Computed values

Formula  Case  Method  On-site force constant of Re (softest direction) [eV/Å²]  On-site force constant of Re (intermediate direction) [eV/Å²]  On-site force constant of Re (stiffest direction) [eV/Å²]
GaN  Re_Ga defect, +2 charge state with 2 unpaired e⁻  r2SCAN  26.9  31.4  31.4